Calculations on Al7Au2La3 in R-3m, #166 with r²SCAN yield a states at the Fermi level of 0.44 per eV per atom.

Calculations on BaAlPaO5 in C2/c with r²SCAN yield a distance to the next valence band of 0.11 eV.

With r²SCAN, we obtain for In7Ag2Sr3 in R-3m, #166 a plasma frequency of 4.97 eV, a rms Fermi velocity of 7.87 ×10⁵ m/s, a resistivity times mean free path of 16.7 ×10⁻¹⁶ Ω m², a lowest plasma frequency of 3.99 eV, a highest plasma frequency of 5.40 eV and a resistivity times mean free path along best axis of 14.6 ×10⁻¹⁶ Ω m².

With r²SCAN, we obtain for Ti4CuS8 in R-3m, #166 a volume of 19 Å³ per atom.

Calculations on Ti2ZrN4 in Cmcm, #63 with r²SCAN (remark: metallic, and in good metals electrons carry most of the heat) yield a bulk over shear modulus of 1.55, a longitudinal sound speed of 9.32 km/s, a transverse sound speed of 5.49 km/s, a mean sound speed of 6.08 km/s, a Debye temperature of 830 K and a minimum lattice thermal conductivity of 2.4 W/(m K).

Calculations on Ti6C3P in P21/m, #11 with r²SCAN yield a mean Bader charge (Ti) of 1.38 e, a mean Bader charge (C) of -2.13 e and a mean Bader charge (P) of -1.92 e.

With r2SCAN with spin–orbit coupling, we obtain for La2CN3Cl in Cmmm, #65 a valence spin splitting of 0.00 meV, a valence spin splitting coefficient α of 0.00 eV Å, a conduction spin splitting of 0.00 meV and a conduction spin splitting coefficient α of 0.00 eV Å.

With r2SCAN+rVV10 shifted to the HSE06 gap, we obtain for TlPHSe3 in C2/m, #12 a refractive index at long wavelengths of 2.71, an electronic permittivity of 7.37, a refractive index at 589 nm of 3.02, a birefringence at long wavelengths of 0.239, a birefringence at 589 nm of 0.310 and an onset of direct absorption at 1 per μm of 2.26 eV.